Simulation summary

Formula  Symmetry  Case  Method  Remark  Result
hydroxylated hexagonal La2O3(0001), with 10.0 OH per nm²  -  N atom (bonded to 2 H and C, and to La of the surface; donating 2 H bonds to O) of intact adsorbed aniline, coverage 0.83 per nm²  r2SCAN on r2SCAN+rVV10 geometries  one of several forms of this termination; the surface is metastable, as it has a lower form; a bond of the surface opens  N Bader charge (ground state) -1.41 e
Ge(100)-(2×1), with one H on each dimer atom  -  N atom (in C6H18N3Sn; bonded to 2 C and Sn; one of 3 alike) of the adsorbed product of the step Ge-H* + Sn(NMe2)4 → Ge-Sn(NMe2)3* + HNMe2, coverage 0.78 per nm²  r2SCAN on r2SCAN+rVV10 geometries  the product may have lower forms  N Bader charge (ground state) -1.27 e; Bader charge on core-ionised N, counting the hole's positive charge -1.18 e; number of electrons gained by the adsorbate on core-hole formation from Bader analysis, which overestimates the charge transfer 0.30
hydroxylated wurtzite ZnO(0001) with a bridging OH density of 5.6 × 10¹⁴ cm⁻²  -  N atom (bonded to 2 C and Hf; one of 2 alike) of intact adsorbed HfCp(NMe2)3, surface concentration Γ = 0.92 nm⁻²  r2SCAN on r2SCAN+rVV10 geometries  the slab has an unscreened polarization field; partly dissociated, with a bond stretched by over 18%; a bond of the surface opens  N Bader charge (ground state) -1.28 e; Bader charge on core-ionised N, counting the hole's positive charge -1.20 e; number of electrons gained by the adsorbate on core-hole formation from Bader analysis, which overestimates the charge transfer 0.18
wurtzite GaN  P63mc  As on N's site next to interstitial Li, charge +1  r²SCAN  -  Bader charge of one N atom 3.2 Å from the defect center -1.66 e; Bader charge of one Ga atom 3.3 Å from the defect center 1.44 e; mean QTAIM charge q(Ga) of 2 atoms 3.5 Å from the centre of the defect 1.59 e; Bader charge of one N atom 4.5 Å from the defect center -1.60 e
(1̄11)-oriented monoclinic HfO₂ with a hydroxylated surface holding 2.3 terminal OH, 2.3 bridged OH and 2.3 H₂O per square nanometre  -  N atom (in C8H24N4Ta; bonded to 2 C and Ta, and to Hf of the surface) of the adsorbed product of the step O-H* + Ta(NMe2)5 → O-Ta(NMe2)4* + HNMe2, surface concentration Γ = 0.76 nm⁻²  r2SCAN on r2SCAN+rVV10 geometries  the product may have lower forms  N Bader charge (ground state) -1.29 e; Bader charge on core-ionised N, counting the hole's positive charge -1.20 e; number of electrons gained by the adsorbate on core-hole formation from Bader analysis, which overestimates the charge transfer 0.22
(001)-oriented monoclinic ZrO₂ after surface hydroxylation (7.5 × 10¹⁴ OH/cm² in bridging sites)  -  N atom (in C12H29N3Ta; bonded to 2 C and Ta, and to Zr of the surface) of the adsorbed product of the step O-H* + Ta(NtBu)(NEt2)3 → O-Ta(NtBu)(NEt2)2* + HNEt2, surface concentration Γ = 0.93 nm⁻²  r2SCAN on r2SCAN+rVV10 geometries  the product may have lower forms  N Bader charge (ground state) -1.27 e; Bader charge on core-ionised N, counting the hole's positive charge -1.19 e; number of electrons gained by the adsorbate on core-hole formation from Bader analysis, which overestimates the charge transfer 0.21
bare β-Si3N4(0001)  -  N atom (in C2H8NSi; bonded to 2 C and Si, and to Si of the surface) of reacted SiH3(NMe2) (split into C2H8NSi (on N and Si) and H (on Si)), coverage 0.67 per nm²  r2SCAN on r2SCAN+rVV10 geometries  the surface is metastable, as it has a lower form; other products may be lower  N Bader charge (ground state) -1.62 e; Bader charge on core-ionised N, counting the hole's positive charge -1.40 e; number of electrons gained by the adsorbate on core-hole formation from Bader analysis, which overestimates the charge transfer 0.22
clean AlN(101̄0) surface  -  N atom (in C2H6N; bonded to H and 2 C, and to Al of the surface) of reacted Sn(NMe2)4 (split into C4H12N2Sn (on Al and N), C2H6N (on Al and N) and C2H6N (on Al)), surface concentration Γ = 0.59 nm⁻²  r2SCAN on r2SCAN+rVV10 geometries  other products may be lower  N Bader charge (ground state) -1.29 e; Bader charge on core-ionised N, counting the hole's positive charge -1.26 e; number of electrons gained by the adsorbate on core-hole formation from Bader analysis, which overestimates the charge transfer 0.28
bare Al(111) slab  -  N atom (bonded to N, and to 3 Al of the surface) of intact adsorbed N2O, surface concentration Γ = 0.91 nm⁻²  r2SCAN on r2SCAN+rVV10 geometries  at best metastable, as a reacted form is lower  N Bader charge (ground state) -1.50 e; Bader charge on core-ionised N, counting the hole's positive charge -1.30 e; number of electrons gained by the adsorbate on core-hole formation from Bader analysis, which overestimates the charge transfer 0.69
hydroxylated α-Al₂O₃(0001) termination with 15.3 μ-OH/nm²  -  N atom (in a molecule with no bond to the surface; bonded to N and C) of intact adsorbed benzotriazole, surface concentration Γ = 0.73 nm⁻²  r2SCAN on r2SCAN+rVV10 geometries  -  N Bader charge (ground state) -0.61 e; Bader charge on core-ionised N, counting the hole's positive charge -0.72 e; number of electrons gained by the adsorbate on core-hole formation from Bader analysis, which overestimates the charge transfer 0.10
(010)-oriented β-Ga₂O₃ with a hydroxylated surface (terminal OH: 5.8 × 10¹⁴ cm⁻², bridging OH: 5.8 × 10¹⁴ cm⁻²)  -  N atom (in C6H18N3Zr; bonded to 2 C and Zr, and to Ga of the surface) of the adsorbed product of the step O-H* + Zr(NMe2)4 → O-Zr(NMe2)3* + HNMe2, surface concentration Γ = 0.73 nm⁻²  r2SCAN on r2SCAN+rVV10 geometries  the product may have lower forms  N Bader charge (ground state) -1.27 e; Bader charge on core-ionised N, counting the hole's positive charge -1.21 e; number of electrons gained by the adsorbate on core-hole formation from Bader analysis, which overestimates the charge transfer 0.26
clean C54 TiSi₂(001) surface  -  N atom (bonded to 2 C and Ta; N-C 1.45 Å, N-Ta 1.98 Å) of intact adsorbed Ta(NMe2)5, surface concentration Γ = 0.64 nm⁻²  r2SCAN on r2SCAN+rVV10 geometries  the thin slab distorts; the surface is metastable, as it has a lower form; at best metastable, as a reacted form is lower; the hole is probably overscreened in this small cell; a charge-transfer final state, so the main line may lie higher  Bader charge on core-ionised N, counting the hole's positive charge -1.18 e; number of electrons gained by the adsorbate on core-hole formation from Bader analysis, which overestimates the charge transfer 0.51
TaN(100) (cubic, clean, distorted)  -  N atom (bonded to H and 2 C, and to Ta of the surface) of intact adsorbed pyrrole, surface concentration Γ = 0.65 nm⁻²  r2SCAN on r2SCAN+rVV10 geometries  the thin slab distorts; the surface is metastable, as it has a lower form  N Bader charge (ground state) -1.06 e; Bader charge on core-ionised N, counting the hole's positive charge -1.12 e; number of electrons gained by the adsorbate on core-hole formation from Bader analysis, which overestimates the charge transfer 0.57
Ta₂O₅ (amorphous, 4.7 surface OH per nm²)  -  N atom (in C4H12HfN2; bonded to 2 C and Hf; one of 2 alike) of the adsorbed product of the step O-H* + O-Hf(NMe2)3* → (O)2Hf(NMe2)2* + HNMe2 (earlier: Hf(NMe2)4 binds at O-H and loses NMe2 as HNMe2), surface concentration Γ = 0.79 nm⁻²  r2SCAN on r2SCAN+rVV10 geometries  one small patch, and a learned potential made the glass; the surface is metastable, as it has a lower form; the product may have lower forms  N Bader charge (ground state) -1.29 e; Bader charge on core-ionised N, counting the hole's positive charge -1.19 e; number of electrons gained by the adsorbate on core-hole formation from Bader analysis, which overestimates the charge transfer 0.17; CLS_max − CLS_min for N 1s over like atoms (initial state) 0.13 eV
monoclinic ZrO₂(010) sandwiched between TiN(001) electrodes with an excess of 5.5 O atoms/nm²  -  N atom (bonded to 1 N at 1.36 Å and 3 Ti at 2.03 to 2.04 Å; bonded to the added N; in the electrode's outer plane) at N on O's site (0.7 Å outside the electrode's outer plane) in a stack  r²SCAN  one small model of the interface; includes a wider rearrangement of the stack; atoms move off their sites  N Bader charge (ground state) -1.00 e
bare Cu(111) slab  -  N atom (bonded to 2 C and Ge, and to Cu of the surface) of intact adsorbed Ge(NMe2)4, surface concentration Γ = 1.14 nm⁻²  r2SCAN on r2SCAN+rVV10 geometries  the hole is probably overscreened in this small cell  Bader charge on core-ionised N, counting the hole's positive charge -1.16 e; number of electrons gained by the adsorbate on core-hole formation from Bader analysis, which overestimates the charge transfer 0.45